DFT results

With transition-state theory on rev-vdW-DF2//r2SCAN+rVV10 (no better than guessing on published processes), we obtain for the initial uptake of MoCl5 after the inhibitor (dimethylamino)trimethylsilane (100 Pa; a layer with a one-molecule gap in each cell wherever it stays) on bare Mo(110) versus β-Si3N4(0001) with 6.0 OH and 6.0 NH per nm² (precursor at 10 Pa) (remark: this method missed its lab check on sticking probabilities; first steps on ideal surfaces, not a film's selectivity; the slab has a lower form; this approach missed its lab check on selectivity; uptake on Mo(110) may be too high; uptake on hydroxylated Si3N4 is rough) a decimal log of the ratio of uptake rates on Mo(110) and on OH-terminated Si3N4 at 250 °C of 4.0, a decimal log of the ratio of uptake rates on Mo(110) and on OH-terminated Si3N4 at 400 °C of 4.1 and a decimal log of the ratio of uptake rates on Mo(110) and on OH-terminated Si3N4 at 550 °C of 4.1.